α-Ga<sub>2</sub>O<sub>3</sub> (R-3c) doped with Si on 1.56% of the Ga sites (6.5×10²⁰ cm⁻³) (neutral dopants in a periodic supercell, undoped r2SCAN lattice parameters, without SOC) was studied in LAK on r²SCAN geometries (remark: the same calculation in HSE06 missed its lab check), where its optical effective mass along the c axis (undoped host, rigid bands, same electron concentration) equals 0.389 m_0 and its optical effective mass for E ⊥ c (pure host, rigid bands, equal electron count) equals 0.371 m_0.
GaAlAs<sub>2</sub> (P-4m2) doped with carbon to 3.4×10²⁰ cm⁻³ (1.56% of the arsenic sites) (ordered alloy, neutral dopants in a periodic supercell, undoped r2SCAN lattice parameters, without SOC) was studied in DFT-r2SCAN (remark: the same calculation in HSE06 missed its lab check), where its optical (conductivity) effective mass of holes in the c direction (undoped host, RBA, same carrier density) equals 0.465 m_0 and its Drude optical mass transverse to c for the rigid valence bands of the undoped host with the same number of holes equals 0.469 m_0.
Within TASK on r²SCAN+rVV10 geometries, γ-polytype InSe (R3m) where Cl occupies 2% of the Se sites, dopant density 3.4 × 10²⁰ cm⁻³ (bulk layered structure, periodic neutral dopants, site beside 3 In in the upper half of the layer (along z), host r2SCAN+rVV10 lattice, SOC off) (remark: the same calculation in HSE06 missed its lab check) is found to have an optical effective mass along the c axis (undoped host, rigid bands, same electron concentration) of 0.358 m_0 and an optical effective mass for E ⊥ c (pure host, rigid bands, equal electron count) of 0.364 m_0.
2H-stacked MoTe<sub>2</sub> (P63/mmc) in which niobium substitutes for 4.17% of the molybdenum atoms (impurity density 5.4×10²⁰ cm⁻³) (layered crystal in bulk form, neutral dopant superlattice, r2SCAN+rVV10 cell parameters of the undoped host, SOC excluded) was studied in LAK on r²SCAN+rVV10 geometries (remark: the same calculation in HSE06 missed its lab check), where its optical (conductivity) effective mass of holes in the c direction (undoped host, RBA, same carrier density) equals 1.98 m_0 and its Drude optical mass transverse to c for the rigid valence bands of the undoped host with the same number of holes equals 0.984 m_0.
Within TASK on r²SCAN geometries, GaAlAs2 (P-4m2) with Si on 6.25% of the As sites (1.4×10²¹ cm⁻³) (ordered alloy, periodic array of neutral dopants, at the undoped r2SCAN lattice, no spin-orbit coupling) (remark: the same calculation in HSE06 missed its lab check) is found to have an optical (conductivity) effective mass of holes in the c direction (undoped host, RBA, same carrier density) of 0.503 m_0 and a Drude optical mass transverse to c for the rigid valence bands of the undoped host with the same number of holes of 0.503 m_0.
2H-stacked MoTe<sub>2</sub> (P63/mmc) in which iodine substitutes for 2.08% of the tellurium atoms (impurity density 5.4×10²⁰ cm⁻³) (layered crystal in bulk form, neutral dopant superlattice, r2SCAN+rVV10 cell parameters of the undoped host, SOC excluded) was studied in r²SCAN on r²SCAN+rVV10 geometries (remark: the same calculation in HSE06 missed its lab check), where its optical effective mass along the c axis (undoped host, rigid bands, same electron concentration) equals 0.577 m_0 and its optical effective mass for E ⊥ c (pure host, rigid bands, equal electron count) equals 0.618 m_0.
InGaZnO4 (R3m) with Y on 6.25% of the Zn sites (7.7×10²⁰ cm⁻³) (crystal with Ga and Zn in separate layers, periodic array of neutral dopants, at the undoped r2SCAN lattice, no spin-orbit coupling) was studied in LAK on r²SCAN geometries (remark: the same calculation in HSE06 missed its lab check), where its optical effective mass along the c axis (undoped host, rigid bands, same electron concentration) equals 0.400 m_0 and its optical effective mass for E ⊥ c (pure host, rigid bands, equal electron count) equals 0.391 m_0.
P6_3mc ZnO with a substitutional Nb_Zn concentration of 5.9×10²⁰ cm⁻³ (1.39% of Zn sites) (periodic array of neutral dopants, undoped r2SCAN lattice, site symmetry m, no SOC) was studied in DFT-r2SCAN (remark: the same calculation in HSE06 missed its lab check; another form is close in energy, and other methods may prefer it), where its optical effective mass along the c axis (undoped host, rigid bands, same electron concentration) equals 0.457 m_0 and its optical effective mass for E ⊥ c (pure host, rigid bands, equal electron count) equals 0.477 m_0.
P-doped InGaZnO<sub>4</sub> (R3m, 11.1% of Zn sites substituted, 1.4×10²¹ cm⁻³) (crystalline, Ga and Zn in distinct layers, ordered neutral dopants, lattice constants fixed at pristine r2SCAN values, dopant site symmetry m, SOC neglected) was studied in HSE06 on r²SCAN geometries (remark: this method missed its lab check; the host is distorted throughout the cell; another form is close in energy, and other methods may prefer it), where its optical effective mass along the c axis (undoped host, rigid bands, same electron concentration) equals 0.534 m_0 and its optical effective mass for E ⊥ c (pure host, rigid bands, equal electron count) equals 0.424 m_0.
F-doped anatase TiO<sub>2</sub> (I41/amd) with 3.12% of the O sites substituted (1.8×10²¹ cm⁻³) (neutral dopants in a periodic supercell, undoped r2SCAN lattice parameters, without SOC) was studied in TASK on r²SCAN geometries (remark: the same calculation in HSE06 missed its lab check), where its optical effective mass along the c axis (undoped host, rigid bands, same electron concentration) equals 13.3 m_0 and its optical effective mass for E ⊥ c (pure host, rigid bands, equal electron count) equals 0.774 m_0.